First-principles data

Task: estimate the PBEsol+DMFT result for Li2TaNbO4 (space group P-3m1) (2 + 2 superlattice).
Answer: largest local d moment surviving at long times in the paramagnet 0.023 Bohr magnetons and highest instantaneous on-site magnetic moment of the d electrons 1.510 Bohr magnetons

Q: What does SevenNet-0 (machine-learned potential) give for Ca2In4SO7 (space group R3m)?
A: The mean atomic volume is 15.6 Å³ per atom.